DFT results

formula	case	theory	remark	result
clean Co(0001)	surface Co atom (bonded to 9 Co, and to O of the adsorbate; 0.2 Å above the adsorbate-free surface's top heavy atom; one of 2 alike) beside intact adsorbed O3, at a coverage of 1.19/nm²	RPBE ΔSCF on r²SCAN+rVV10 geometries	at best metastable, as a reacted form is lower; about the mean of a spin-split line	Co 2p3/2 binding energy shift relative to the substrate peak 0.08 eV
bare CoSi2(111), ending in a Si-Co-Si trilayer	surface Co atom (bonded to 7 Si, and to I of the adsorbate; 0.6 Å below the adsorbate-free surface's top heavy atom) beside reacted TiI4 (split into I3Ti (on Co and Si) and I (on Co and Si)), coverage 0.91 per nm²	r²SCAN ΔSCF on r²SCAN+rVV10 geometries	its lab check passed, but had no case like this; other products may be lower	Co 2p3/2 binding energy shift relative to the substrate peak -0.19 eV; initial-state contribution to the substrate-referenced cobalt 2p3/2 binding-energy shift -0.10 eV; final-state component of the Co 2p3/2 CLS (referenced to the substrate line) -0.09 eV